We ran r2SCAN on HSE06 geometries on a titanium dopant on a gallium site in zincblende gallium monoarsenide [F-43m] (charge 0, spin 1/2, about D2d symmetry, nucleus: As with 3 Ga at 2.45 to 2.46 Å and 1 Ti at 2.51 Å, 2.51 Å from the atom with the most spin, mean of 4 alike) and found that its quadrupole coupling constant e²qQ/h of ⁷⁵As is -93.2 MHz and its atomic spin population (Voronoi partitioning) is -0.010 electrons.